Simulation summary

Calculations on monoclinic CuCo2Ru (Cm, No. 8) ((100) in-plane biaxial strain of +3%, no out-of-plane cell relaxation) with DFT-LDA yield a calculated band gap Eg of 0.00 eV.